First-principles data

When cubic W3Os [Pm-3n, No. 223] is calculated with r²SCAN, the formation energy per atom is 0.06 eV atom⁻¹.
We ran r²SCAN+rVV10 on orthorhombic EuHgSnS4 [Ama2, No. 40] and found that its formation energy per atom is -0.99 eV atom⁻¹.
We ran GGA-PBE on orthorhombic Rb2AgVSe4 [Fddd, No. 70] and found that its formation energy per atom is -0.86 eV atom⁻¹.
When trigonal BaAlSiH [P3m1, No. 156] is calculated with GGA-PBE, the formation energy per atom is -0.45 eV atom⁻¹.
We ran r²SCAN on monoclinic SrAcVTcO6 [P2_1/m, No. 11] and found that its formation energy per atom is -2.87 eV atom⁻¹.
When monoclinic KBSe3 [Cc, No. 9] is calculated with r²SCAN+rVV10, the formation energy per atom is -0.64 eV atom⁻¹.
When monoclinic Mn2MoCl7 [C2, No. 5] is calculated with r²SCAN+rVV10, the formation energy per atom is -1.47 eV atom⁻¹.
We ran r²SCAN+rVV10 on monoclinic BaSeF [C2/m, No. 12] and found that its formation energy per atom is -2.95 eV atom⁻¹.
When orthorhombic Ba2Ac4CoIn2 [Immm, No. 71] is calculated with r²SCAN, the formation energy per atom is -0.20 eV atom⁻¹.
We ran GGA-PBE on rhombohedral K4BeAs2 [R-3m, No. 166] and found that its formation energy per atom is -0.42 eV atom⁻¹.
When orthorhombic ZnGaAsTe [Pmn2_1, No. 31] is calculated with r²SCAN+rVV10, the formation energy per atom is -0.45 eV atom⁻¹.
We ran r²SCAN on Li2HgO2 [I4/mmm] and found that its formation energy per atom is -1.36 eV atom⁻¹.
When cubic Cr3RhN [Pm-3m, No. 221] is calculated with DFT-LDA, the formation energy per atom is -0.41 eV atom⁻¹.
When orthorhombic Y3Mg2CoSi3 [Amm2, No. 38] is calculated with r²SCAN, the formation energy per atom is -0.56 eV atom⁻¹.
When PbPdF6 [R-3] is calculated with r²SCAN, the formation energy per atom is -1.84 eV atom⁻¹.
We ran GGA-PBE on NdTeI [R-3m] and found that its formation energy per atom is -1.34 eV atom⁻¹.
When tetragonal TiMnPt [P4/nmm, No. 129] is calculated with r²SCAN, the formation energy per atom is -0.67 eV atom⁻¹.
When Lu2SnTe4 [P63/mmc] is calculated with r²SCAN+rVV10, the formation energy per atom is -1.07 eV atom⁻¹.
When rhombohedral PbCuI3 [R-3, No. 148] is calculated with r²SCAN+rVV10, the formation energy per atom is -0.47 eV atom⁻¹.
When orthorhombic CaAgPb [Pnma, No. 62] is calculated with r²SCAN, the formation energy per atom is -0.45 eV atom⁻¹.
Measurements on Na2SO4 (II) find a formation enthalpy of -330.9 kcal/mol (298 K). When cubic Na2SO4 [Fd-3m, No. 227] is calculated with r²SCAN, the formation energy per atom is -1.87 eV atom⁻¹.
We ran r²SCAN on hexagonal BaAgSb [P-6m2, No. 187] and found that its formation energy per atom is -0.90 eV atom⁻¹.
We ran r²SCAN on hexagonal LaCd3As3 [P6_3/mmc, No. 194] and found that its formation energy per atom is -0.69 eV atom⁻¹.
We ran r²SCAN+rVV10 on ZnAl2Te4 [I-42m] and found that its formation energy per atom is -0.45 eV atom⁻¹.